Calculated properties

the gas-phase dissociative electron attachment e⁻ + SnMe3(dmae) → SnMe2(dmae)⁻ (rearranged) + CH3 (dmae: 2-dimethylaminoethoxo) was studied in PBE0-D3(BJ)//ωB97X-D3(BJ) (remark: not checked against measurements), where its thermochemical threshold energy at 0 K equals 1.02 eV.